First-principles data

- NbV2Mn3 (space group P4/mmm): r²SCAN field gradient Vzz (Nb) -3.16 ×10²¹ V/m², field gradient's asymmetry (Nb) 0.00, quadrupole coupling size (Nb) 24.4 MHz, highest NQR line (Nb) 4.07 MHz, field gradient Vzz (V) 0.98 ×10²¹ V/m², field gradient's asymmetry (V) 0.00
- CuLiO₂ (space group C2/m): r²SCAN field gradient Vzz (Li) -0.124 ×10²¹ V/m², field gradient's asymmetry (Li) 0.20, quadrupole coupling size (Li) 0.120 MHz, highest NQR line (Li) 0.060 MHz, field gradient Vzz (Cu) -14.1 ×10²¹ V/m², field gradient's asymmetry (Cu) 0.14
- KAgMnBr6 (space group P312): r2SCAN+U+rVV10 field gradient Vzz (Mn) 0.056 ×10²¹ V/m², field gradient's asymmetry (Mn) 0.00, quadrupole coupling size (Mn) 0.446 MHz, highest NQR line (Mn) 0.134 MHz, field gradient Vzz (Br) 29.5 ×10²¹ V/m², field gradient's asymmetry (Br) 0.74
- MgNiZr₂ (space group P4mm): r²SCAN field gradient Vzz (Mg) -0.31 ×10²¹ V/m², field gradient's asymmetry (Mg) 0.00, quadrupole coupling size (Mg) 1.51 MHz, highest NQR line (Mg) 0.452 MHz, field gradient Vzz (Ni) -1.32 ×10²¹ V/m², field gradient's asymmetry (Ni) 0.00
- Cl₆LiPbSm (space group P3̄1c): r2SCAN+rVV10 field gradient Vzz (Cl) 5.69 ×10²¹ V/m², field gradient's asymmetry (Cl) 0.74, quadrupole coupling size (Cl) 11.2 MHz, highest NQR line (Cl) 6.12 MHz
- Y5Fe2Te2 (space group Cmcm): r2SCAN+rVV10 field gradient Vzz (Te) 4.57 ×10²¹ V/m², field gradient's asymmetry (Te) 0.15
- Co₄Ti₂Zr₃ (space group C2/m): r²SCAN field gradient Vzz (Ti) 6.57 ×10²¹ V/m², field gradient's asymmetry (Ti) 0.26, quadrupole coupling size (Ti) 39.2 MHz, highest NQR line (Ti) 8.35 MHz
- AlIrO4 (space group Cmmm): r²SCAN field gradient Vzz (Al) 1.04 ×10²¹ V/m², field gradient's asymmetry (Al) 0.80, quadrupole coupling size (Al) 3.70 MHz, highest NQR line (Al) 1.01 MHz
- As₂Mg₂RhRu (space group Ibam): r²SCAN field gradient Vzz (Mg) -1.38 ×10²¹ V/m², field gradient's asymmetry (Mg) 0.03, quadrupole coupling size (Mg) 6.63 MHz, highest NQR line (Mg) 1.99 MHz, field gradient Vzz (Ru) -3.34 ×10²¹ V/m², field gradient's asymmetry (Ru) 0.12
- Ir₃NiY₂ (space group R3̄m): r²SCAN field gradient Vzz (Y) -0.66 ×10²¹ V/m², field gradient's asymmetry (Y) 0.00, field gradient Vzz (Ni) -0.93 ×10²¹ V/m², field gradient's asymmetry (Ni) 0.00, quadrupole coupling size (Ni) 3.63 MHz, highest NQR line (Ni) 1.81 MHz
- In₂MgY₄ (space group R3̄m): r²SCAN field gradient Vzz (Mg) -0.19 ×10²¹ V/m², field gradient's asymmetry (Mg) 0.00, quadrupole coupling size (Mg) 0.919 MHz, highest NQR line (Mg) 0.276 MHz, field gradient Vzz (In) -0.14 ×10²¹ V/m², field gradient's asymmetry (In) 0.00
- C₁₃H₁₃NO₂ (space group P2₁): r2SCAN+rVV10 field gradient Vzz (N) -8.21 ×10²¹ V/m², field gradient's asymmetry (N) 0.32, quadrupole coupling size (N) 4.06 MHz, highest NQR line (N) 3.37 MHz
- LiBaUTe3 (space group Cmcm): r2SCAN+rVV10 field gradient Vzz (Li) -0.03 ×10²¹ V/m², field gradient Vzz (Ba) -3.15 ×10²¹ V/m², field gradient's asymmetry (Ba) 0.43, quadrupole coupling size (Ba) 18.0 MHz, highest NQR line (Ba) 9.28 MHz
- BaCa₂O₈V₂ (space group R3̄): r²SCAN field gradient Vzz (Ba) -19.1 ×10²¹ V/m², field gradient's asymmetry (Ba) 0.00, quadrupole coupling size (Ba) 109 MHz, highest NQR line (Ba) 54.6 MHz, field gradient Vzz (Ca) -0.049 ×10²¹ V/m², field gradient's asymmetry (Ca) 0.00
- AgO₃V (space group Cmcm): r²SCAN field gradient Vzz (Ag) -5.12 ×10²¹ V/m², field gradient's asymmetry (Ag) 0.63, field gradient Vzz (V) -0.111 ×10²¹ V/m², field gradient's asymmetry (V) 0.01, quadrupole coupling size (V) 0.139 MHz, highest NQR line (V) 0.030 MHz
- H₂MgO₆Se₂ (space group P2₁/c): r²SCAN field gradient Vzz (Mg) 0.93 ×10²¹ V/m², field gradient's asymmetry (Mg) 0.65, quadrupole coupling size (Mg) 4.48 MHz, highest NQR line (Mg) 1.26 MHz, field gradient Vzz (H) 2.52 ×10²¹ V/m², field gradient's asymmetry (H) 0.15